* TaOI2 (C2/m): DFT-r2SCAN r2SCAN-calculated gap in the absence of spin-orbit effects 1.11 eV
* LiNpVO6 (P-1): r²SCAN shifted to the HSE06 gap index of refraction at 589 nm along a principal axis tilted 16° from b 1.93, real part of the refractive index at 589 nm with the electric field 26° off the a axis 1.95, principal index of refraction at λ = 589 nm with vibration direction 24° from c 1.99